Calculated properties

Compound; Symmetry; System; Method; Remark; Result; measured
ErCoGa5; P4/mmm; -; DFT (PBEsol); -; "cell parameter a 4.135 Å; lattice constant c 6.688 Å"; a = 4.181, c = 6.756 Å (HoCoGa5 type)
Na3NpO4; Fmmm; N substituting for O (site 2 of 3), 1 in 16; DFT (PBEsol); -; ΔE_sub 3.5 eV; -
Mg2VIn3S8; R-3m; neutral V interstitial, 28-atom cell, from the pure elements; MACE-MPA-0 (machine-learned potential); -; defect formation enthalpy ΔHf 0.5 eV; -
ZrFe6P4; P-6m2; neutral P vacancy (9-fold site), 33-atom cell, from the pure elements; MACE-MPA-0 (machine-learned potential); -; defect formation enthalpy ΔHf 3.8 eV; -
SrPdAg4; F-43m; yttrium incorporated on the strontium sublattice, substitution level 1/4; DFT (r2SCAN); -; ΔE_sub -0.7 eV; -
MgScGa(10-10) slab; P63/mmc; 16.4-Å-thick slab; DFT (r2SCAN); -; electron work function 3.8 eV; -
Ba2IrCuO6; I4/m; -; r2SCAN+D3(BJ); not the ground state; "DOS within ~0.4 eV of EF 0.313 states/eV per atom; spin polarization around the Fermi energy 50.81 %; highest spin magnetic moment among all atomic sites 1.287 μB"; -
ZrMo3S7Cl; P1; far pair; HSE06+D3(BJ); -; DOS within ~0.4 eV of EF 0.208 states/eV per atom; -
BaGeAs; P-6m2; -; DFT (r2SCAN); -; "DOS within ~0.2 eV of EF 0.407 states/eV per atom; average Fermi velocity 7.109 10⁵ m/s"; -
Sc3RuAl2; P4/mmm; iron incorporated on the ruthenium sublattice, substitution level 1/4; optB86b-vdW; doubtful: it includes the strain energy of another functional's geometry; ΔE_sub 1.0 eV; -
USbTe(100) slab; P4/nmm; 4.2-Å-thick slab; PBEsol+SOC; doubtful: the cells may be in different spin or electronic states, so their differences needn't come from the stated change; surface energy per unit area 0.8 J m-2; -
CsRbAuCl(11-20) slab; R3m; 14.4-Å-thick slab; DFT (PBEsol); -; CBM depth below vacuum 1.9 eV; -
CaGaBSnO6; R3; -; DFT (PBEsol); -; Debye temperature from elastic constants 460.9 K; -
CoNi3Al4; C2/m; platinum incorporated on the cobalt sublattice, substitution level 1/4; DFT (r2SCAN); doubtful; ΔE_sub -0.8 eV; -
NbVO4; Cmcm; -; SevenNet-0 (machine-learned potential); -; average volume per atom 14 Å³ per atom; -
Tl2GeF6(110) slab; Fm-3m; 12.0-Å-thick slab; HSEsol; -; ionization energy 8.7 eV; -
CuAuSn; F-43m; -; WC; -; DOS within ~0.4 eV of EF 0.344 states/eV per atom; -
PdAgCu4Sn2; Pm; neutral Sn-on-Pd antisite, 32-atom cell; DFT (PBEsol); -; DOS within ~0.4 eV of EF 0.280 states/eV per atom; -
Rb2PdBr2ClI; Amm2; -; DFT (PBEsol); -; bulk modulus K 11 GPa; -
AgAu3Sb4Te4; Cm; -; DFT (r2SCAN); -; "DOS within ~0.4 eV of EF 0.255 states/eV per atom; highest Γ-point phonon frequency of the simulation cell 179.3 cm⁻¹; AgSbTe–AuSbTe mixing energy (C2/m endmembers as reference) 6.520 meV atom⁻¹"; -
Mg3Ir2PdIn3; -; (10-10) surface slab, roughly 13 angstroms thick, using the ordered phase's crystallographic axes, outermost indium atoms replaced by gallium; hybrid DFT (HSE06); -; DOS within ~0.2 eV of EF 0.309 states/eV per atom; -
Sc3CoIn(10-10) slab; P63/mmc; 11.8-Å-thick slab; hybrid DFT (HSE06); -; theoretical energy band gap 0.0 eV; -
CsMgInAs2; C2/m; -; DFT (PBEsol); -; enthalpy of formation -0.5 eV per atom; -
CsCuF3(100) slab; P4/mbm; 9.7-Å-thick slab; DFT (PBEsol); -; "DOS within ~0.2 eV of EF 0.199 states/eV per atom; spin polarization around the Fermi energy 0.44 %; highest spin magnetic moment among all atomic sites 0.158 μB"; -
Ta5Mo4Ni(110) slab; P4/mmm; 9.0-Å-thick slab; hybrid DFT (HSE06); -; theoretical energy band gap 0.0 eV; -
Zr2GaN; P63/mmc; niobium incorporated on the zirconium sublattice, substitution level 1/16; PET-OMat-S (machine-learned potential); -; ΔE_sub 0.9 eV; -
Ag6ZnGa5; C2/m; (010) surface, 13.1 Å film; DFT (PBEsol); -; theoretical energy band gap 0.0 eV; -
Zr3PdNi3P4; Pm; -; optPBE-vdW; doubtful: it includes the strain energy of another functional's geometry; enthalpy of formation -1.0 eV per atom; -
Rh2B; -; (001) surface slab, ~8 Å thick; hybrid DFT (HSE06); -; DOS within ~0.2 eV of EF 0.492 states/eV per atom; -
MgHN; Ama2; -; mBEEF; -; enthalpy of formation -0.7 eV per atom; -
Pd3Au8; C2/m; -; DFT (PBEsol); -; Debye temperature from elastic constants 207.1 K; -
α-MnMoO4; -; aluminum incorporated on the manganese sublattice (site 2 of 2), 12.5% Al doping; DFT (PBEsol); not the ground state; "cell spin magnetic moment 34 μB; highest spin magnetic moment among all atomic sites 4.032 μB"; -